First-principles data

Heusler Ni2ZrGa, r2SCAN structure
functional: HSE06 + Boltzmann transport with a constant mean free path
remark: the same calculation in r2SCAN missed its lab check; the lattice has imaginary phonons at 295 K in one or more functionals; the mean Hall coefficient's sign depends on the scattering that is assumed
ordinary RH at 295 K (low-field limit, negative if electron-like): -0.058 ×10⁻¹⁰ m³/C

gas-phase dissociative electron attachment e⁻ + Pd(allyl)(NH2) → Pd(NH2)⁻ + allyl
functional: r²SCAN-D4//ωB97X-D3(BJ)
remark: not checked against measurements
thermochemical threshold Eth(0 K): 1.61 eV

isolated Rh⁰–Re⁰ atom pair, lowest electronic state found, spin-unrestricted
functional: scalar-relativistic r²SCAN
S² expectation value at an internuclear distance of 0.9 Å: 6.18
S² expectation value at an internuclear distance of 1 Å: 6.16
S² expectation value at an internuclear distance of 1.1 Å: 6.01
S² expectation value at an internuclear distance of 1.2 Å: 2.01
S² expectation value at an internuclear distance of 1.3 Å: 2.01
S² expectation value at an internuclear distance of 1.4 Å: 2.01

Ga-substituted wurtzite Al0.75Sc0.25N (16.7% cation-site substitution), (0001) film at +3% biaxial strain, one quasi-random Al28Sc12Ga8N48 cell, single domain
functional: r²SCAN+rVV10
remark: not checked against measurements
e33: 2.89 C/m²
e31: -0.55 C/m²
e15: -0.10 C/m²
e31,eff of a substrate-clamped thin film: -2.33 C/m²

SiCl3/Ir(111) adsorption system
functional: rev-vdW-DF2
shortest adsorbate-to-substrate Si–Ir bond distance: 2.29 angstrom
shortest adsorbate-to-substrate Cl–Ir bond distance: 2.50 angstrom
max. Cl-Si bond length (adsorbate): 2.21 angstrom

•As≡Ga3 center near the interface of HfO2 on GaAs(110), 1.2 Å into the GaAs from interface 2, the lower (110) face of GaAs against HfO2, total charge 0, reaction: As• + H2 → As-H + H
functional: hybrid DFT (HSE06)
remark: one path at one site in one model; the dangling bond's spin starts on another atom; the released atom ends up bonded, not free; not checked against measurements
activation energy of the forward reaction: 0.77 eV
backward barrier: 0.88 eV
reaction energy ΔEr (EFS − EIS): -0.11 eV

cubic SrTiO3, substitutional Y on the Sr site, with the pure elements as reservoirs
functional: rev-vdW-DF2 with HSE06 band edges
remark: not checked against measurements
ΔHf (EF = E_VBM + Eg/2): -1.78 eV
defect charge state q (EF at midgap): 1 e

gas-phase reaction CFCOH → CFCO + H
functional: a collision-limit estimate on r²SCAN-D4//PBE0-D3(BJ) with Lindemann falloff
remark: not checked against measurements
log k upper limit (base 10, k in s⁻¹) at 300 °C and 100 Pa N2: -7.8

an O vacancy in amorphous InGaZnO4 (cooled at 3 K/ps), mean over O sites bonded to 3 In + 1 Zn
functional: DFT (r2SCAN)
remark: a learned potential made the glass; not checked against measurements
ΔE vs the average O site for the +2 charge state: -0.15 eV

planar-constrained hexagonal h-AlN with 4.17% of the cations replaced by B, clamped to the wurtzite phase's (0001) plane at +2% biaxial strain, one quasi-random Al46B2N48 cell
functional: r²SCAN+rVV10
average Bader charge of Al: 2.53 e
average Bader charge of B: 2.29 e
average Bader charge of N: -2.52 e

6.7 F atoms per nm² between two CsCl-type RuSi(110) crystals, listed from the bottom up, close-packed rows parallel
functional: DFT (r2SCAN)
remark: this method missed its lab check; an idealized interface; the parted faces rebuild; a lower structure may exist
W_sep (weakest cleavage plane): 2.03 J m-2

a-HfO2 (6.7 OH/nm²), reaction [C2H5S]* + Hf(NMe2)4 → NMe2* + [C2H5S]Hf(NMe2)3 (Hf(NMe2)4 = tetrakis(dimethylamido)hafnium) at a full inhibitor layer of ethanethiol (bound by EtSH + OH* → C2H5S* + H2O; 3.3 per nm²), 1.19 nm² cell, gas at 10 Pa
functional: transition-state theory on r²SCAN+rVV10
remark: not checked against measurements; from a constrained structure, not a true saddle; in the adsorbed product the ligand only bridges to the surface; one patch of a glass that a learned potential made; the products lie above the transition state; with estimated vibrations
log10 kr (reverse reaction, kr in s⁻¹) at 250 °C: 7.6

MoSi2 (No. 139), N atoms randomly occupying interstitial sites, 5.8 per 100 lattice sites, atoms at rest, averaged over directions
functional: PBEsol + Kubo-Greenwood
remark: not checked against measurements; the extrapolation to zero broadening is over 20% unsure; the cells have too few levels near the Fermi level for a sure extrapolation; the true value may be far higher, owing to localization; the host has few or slow carriers, so it may be off severalfold
ρ0: 433 uOhm cm
specific residual resistivity of the defects ρ0/c: 74 μΩ cm per % of sites

O vacancy in amorphous SiO2 stack with Pt(111) electrodes, 1.7 Å from the electrode's outer plane at interface 2, at a site bonded to 2 Pt + 1 Si, 9.9×10¹³ per cm²
functional: hybrid DFT (HSE06)
remark: one site in one model; run without spin
number of electrons donated to the metal gate by the defect, Bader partitioning: 1.00

indium gallium oxide (amorphous, 1 In per 1 Ga), Ga atom (bonded to 4 O; 3.05 Å from the defect) at interstitial H (charge -1; as H on metal; nearest metals Ga at 1.7 Å, Ga at 2.2 Å, In at 2.3 Å, In at 2.9 Å and Ga at 3.1 Å)
functional: DFT (r2SCAN)
remark: not checked against measurements; a learned potential made the glass; usually not the lowest form at this charge; includes a lasting rearrangement of the glass; without the cell's charged background, about 0.2 eV higher per unit of positive charge; with the core hole its sign may differ
initial-state Ga 1s core-level shift (CLS) from the mean Ga binding energy in the defect-free film: -0.12 eV
Ga 1s binding energy shift without final-state effects, relative to the same atom in the absence of the defect: -0.01 eV

missing O atom with H added, near the boundary of amorphous SiO2 on amorphous InGaZnO4 (model 2), 0.5 Å into the amorphous InGaZnO4 from interface 2
functional: DFT (r2SCAN)
remark: one site in one model; shallow levels aren't counted; the passivant doesn't stay bonded at the defect; includes a wider rearrangement of the stack
stable defect charge at EF − EV = 0, with EV that of a-InGaZnO4: 3 e
stable charge state with the Fermi level at the conduction band minimum of a-InGaZnO4: 1 e